Within r2SCAN, the (120) surface of orthorhombic ZnSnN2 [Pna21] is found to have an ionization potential of 5.13 eV.
Within r2SCAN, a (01-12)-oriented surface of actinium sulfide Ac2S3 [R-3c] is found to have an ionization potential of 4.95 eV.
Within r2SCAN+rVV10, a SbAsO4(100) slab [P21/m] is found to have an ionization potential of 6.73 eV.
a CsGaSBr2(010) slab [P-1] was studied in r2SCAN, where its ionization potential equals 5.95 eV.
Within r2SCAN, an Al3BO6(101) slab [Pnma] is found to have an ionization potential of 6.97 eV.
an Al2GeSe(110) slab [I-42d] was studied in r2SCAN, where its ionization potential equals 5.19 eV.
The (001) surface of AlPS4 [P-42c] was studied in r2SCAN+rVV10, where its ionization potential equals 6.49 eV.
The (001) surface of HfWRe2N6 [C2221] was studied in r2SCAN, where its ionization potential equals 3.22 eV.
Within r2SCAN+rVV10, a calcite-type ScBO3(10-14) slab is found to have an ionization potential of 7.12 eV.
Within r2SCAN, a ZnSi3ON4(100) slab [C2/m] is found to have an ionization potential of 4.64 eV.
a Ca4HfTi3Si4O20(120) slab [P-1] was studied in r2SCAN, where its ionization potential equals 6.84 eV.
The (0001) surface of Ga2S3 [R-3m] was studied in r2SCAN+rVV10, where its ionization potential equals 6.87 eV.